Simulation summary

the vapor-phase conversion of ReF6 and Al(CH3)2Cl into ReClF5 and Al(CH3)2F by exchange of ligands was studied in ωB97M-V//ωB97X-D3(BJ), where its κ_Eck at 100 °C for the highest-lying TS equals 1, its κ_Eck at 200 °C for the highest-lying TS equals 1, its κ_Eck at 300 °C for the highest-lying TS equals 1 and its κ_Eck at 400 °C for the highest-lying TS equals 1.

the reaction of Ti(OH)2Cl2 with H2O to form Ti(OH)3Cl and HCl in the gas phase was studied in ωB97M-V//ωB97X-D3(BJ), where its κ_Eck at 100 °C for the highest-lying TS equals 1.4, its κ_Eck at 200 °C for the highest-lying TS equals 1.2, its κ_Eck at 300 °C for the highest-lying TS equals 1.2 and its κ_Eck at 400 °C for the highest-lying TS equals 1.1.

the vapor-phase conversion of RhH(PF3)3 and N2O to RhH(O)(PF3)3 and N2 via oxygen transfer was studied in ωB97M-V//ωB97X-D3(BJ), where its κ_Eck at 100 °C for the highest TS along the path on the singlet PES equals 1.4, its κ_Eck at 200 °C for the highest TS along the path on the singlet PES equals 1.3, its κ_Eck at 300 °C for the highest TS along the path on the singlet PES equals 1.2 and its κ_Eck at 400 °C for the highest TS along the path on the singlet PES equals 1.1.

the gas-phase ligand exchange InH2F + SiH4 → InH3 + SiH3F was studied in ωB97M-V//ωB97X-D3(BJ), where its κ_Eck at 100 °C for the highest-lying TS equals 1.1, its κ_Eck at 200 °C for the highest-lying TS equals 1, its κ_Eck at 300 °C for the highest-lying TS equals 1 and its κ_Eck at 400 °C for the highest-lying TS equals 1.

the gas-phase ligand exchange Ta((CH3)3CN)(N(CH3)2)3 + BH3 → TaH((CH3)3CN)(N(CH3)2)2 + BH2N(CH3)2 was studied in ωB97M-V//ωB97X-D3(BJ), where its κ_Eck at 100 °C for the highest-lying TS equals 1, its κ_Eck at 200 °C for the highest-lying TS equals 1, its κ_Eck at 300 °C for the highest-lying TS equals 1 and its κ_Eck at 400 °C for the highest-lying TS equals 1.

Within ωB97M-V//ωB97X-D3(BJ), the oxidative addition CoCl2(g) + H2O(g) → CoH(OH)Cl2(g) is found to have a Eckart tunneling factor at the highest transition state (100 °C, doublet path) of 1.6, a Eckart tunneling factor at the highest transition state (200 °C, doublet path) of 1.3, a Eckart tunneling factor at the highest transition state (300 °C, doublet path) of 1.2 and a Eckart tunneling factor at the highest transition state (400 °C, doublet path) of 1.2.